Simulation summary

At the SevenNet-l3i5 (machine-learned potential) level, ZrPd2O6 (P-31m, No. 162) shows a shear modulus (Hill average) of 74.77 GPa, a Young's modulus (Hill average) of 198.0 GPa, an elastic constant C11 of 309.4 GPa, an elastic constant C12 of 169.9 GPa, an elastic constant C13 of 142.7 GPa and an elastic constant C33 of 209.6 GPa. According to SevenNet-l3i5 (machine-learned potential), Ba2CaCu2ZnO6 (P4/mmm, No. 123) has a shear modulus (Hill average) of 35.19 GPa, a Young's modulus (Hill average) of 91.29 GPa, an elastic constant C11 of 160.0 GPa, an elastic constant C12 of 70.16 GPa, an elastic constant C13 of 28.43 GPa and an elastic constant C33 of 119.5 GPa. At the PET-OMat-S (machine-learned potential) level, FeCoNi6B4 (Amm2, No. 38) shows a shear modulus (Hill average) of 99.05 GPa, a Young's modulus (Hill average) of 262.2 GPa, a highest zone-centre vibration of the computed cell of 538.3 cm⁻¹, an energy of mixing from CoNi3B2 and FeNi3B2 in the Fmm2 structure of -0.339 meV/atom, a Poisson's ratio (Hill average) of 0.324 and a longitudinal speed of sound in a polycrystal of 6.863 km/s. According to r2SCAN, ordered CdSe0.5S0.5 (Cmmm, No. 65) has a shear modulus (Hill average) of 11.05 GPa, a Young's modulus (Hill average) of 30.95 GPa, an energy of mixing from CdSe and CdS in the P42/mnm structure of 2.580 meV/atom, a Poisson's ratio (Hill average) of 0.400, a longitudinal speed of sound in a polycrystal of 3.681 km/s and a transverse speed of sound in a polycrystal of 1.504 km/s. At the PET-OMat-S (machine-learned potential) level, Ti4MnRh3 (P4/mmm, No. 123) shows a shear modulus (Hill average) of 55.11 GPa, a Young's modulus (Hill average) of 150.2 GPa, an elastic constant C11 of 276.2 GPa, an elastic constant C12 of 113.7 GPa, an elastic constant C13 of 161.1 GPa and an elastic constant C33 of 219.3 GPa. At the EAM (force field) level, CoPt3Ni3 (R3m, No. 160) shows a shear modulus (Hill average) of 60.35 GPa, a Young's modulus (Hill average) of 164.0 GPa, an elastic constant C11 of 290.8 GPa, an elastic constant C12 of 160.0 GPa, an elastic constant C13 of 137.4 GPa and an elastic constant C33 of 292.0 GPa. At the PET-OMat-S (machine-learned potential) level, TaNb6Ru7 (C2/m, No. 12) shows a shear modulus (Hill average) of 87.58 GPa, a Young's modulus (Hill average) of 233.0 GPa, a Poisson's ratio (Hill average) of 0.330, a longitudinal speed of sound in a polycrystal of 5.702 km/s, a transverse speed of sound in a polycrystal of 2.872 km/s and an elastic Debye temperature of 379.3 K. At the r2SCAN level, scheelite-type CaMoO4 (I41/a) shows a shear modulus (Hill average) of 41.17 GPa, a Young's modulus (Hill average) of 106.3 GPa, an elastic constant C11 of 151.5 GPa, an elastic constant C12 of 66.25 GPa, an elastic constant C13 of 49.98 GPa and an elastic constant C33 of 133.6 GPa. In experiments on it, the shear modulus is 39.84 GPa (293 K, Hill average from single-crystal elastic constants), the Young's modulus is 103 GPa, the C11 is 144.7 GPa (tetragonal, single crystal, 298 K), the C12 is 64.8 GPa (single crystal, 293 K), the C13 is 44.8 GPa (single crystal, 293 K) and the C33 is 126 GPa (single crystal, 293 K).